Within rSCAN, Sc2InGaO6 (space group #164) is found to have a harmonic mean of the directional hole effective masses of 0.776 m₀.

GaY2BN4 (space group #156) was studied in GGA-PBEsol, where its harmonic mean of the directional hole effective masses equals 1.296 m₀.

SnCd2F6 (space group #63) was studied in GGA-PBE (remark: doubtful), where its harmonic mean of the directional hole effective masses equals 3.944 m₀ and its highest Γ-point phonon frequency of the simulation cell equals 353.3 cm⁻¹.

Within GGA-PBEsol, Al3AsSb2 (space group #156) is found to have a harmonic mean of the directional hole effective masses of 0.181 m₀.

Within GGA-PBE, HfPtS4 (space group #10) is found to have a harmonic mean of the directional hole effective masses of 0.580 m₀.

Within r²SCAN, TiSi2O6 (space group #5) is found to have a harmonic mean of the directional hole effective masses of 2.790 m₀.

SrCeO3 (space group P3m1) (-3% biaxial strain in the (0001) plane, other dimensions held) was studied in r²SCAN (remark: doubtful), where its harmonic mean of the directional hole effective masses equals 3.783 m₀.

SnSi4Ge5 (space group #44) was studied in GGA-PBE, where its harmonic mean of the directional hole effective masses equals 0.098 m₀.